Computed values

substrate-free Hf0.5Zr0.5O2 film with a thickness of 6 cation layers, cut parallel to the (101) plane of the polar Pca21 crystal, polarization along c, alternating Hf and Zr planes, 1 F⁻ adsorbed on the positive surface and as many O replaced by F on the negative surface per 37 Å² cell; PBEsol on r2SCAN+rVV10 geometries (remark: not checked against measurements); specific surface energy (mean of both faces, relative to the crystal and free HF and H2O at 0 K) 1.0 J/m^2; energy with respect to the bulk monoclinic (P21/c) phase and isolated HF and H2O molecules at 0 K 428.1 meV per cation; energy of the parent bulk crystal relative to the bulk monoclinic (P21/c) phase 55.2 meV per cation; surface charge-pair formation energy E_f with respect to the clean film (per pair, HF in, H2O out, favorable if negative) -3.780 eV; E_vac(P+ face) − E_vac(P− face) -0.32 eV
M-phase (P21/c) HfO2 (001) film with 6 layers of metal ions and vacuum on both sides, surface cell: 2 × 1, adsorbates: none; HSE06 on r2SCAN+rVV10 geometries (remark: not checked against measurements); specific surface energy (mean of both faces) 1.6 J/m^2; energy with respect to the bulk monoclinic (P21/c) phase 442.0 meV per cation; absolute vacuum-level difference between the two surfaces 0.00 eV